Computed values

r2SCAN+rVV10 predicts that trichloro(cyclopentadienyl)hafnium adsorbed on a full inhibitor layer of acetylacetone (enol) (bound by Hacac → C5H7O2* + ½ H2; 2.5 per nm²), less one molecule per cell, on clean Ru(0001) (slab cell with a surface area of 1.57 nm²) has a shortest distance from the molecule's Cl to the surface's Ru of 2.42 Å, a shortest distance from the molecule's Hf to an inhibitor's O of 2.05 Å, a height of the precursor's Hf above the undisturbed layer's top heavy atom of 0.1 Å and a net Bader charge of the adsorbed molecule of -0.02 e.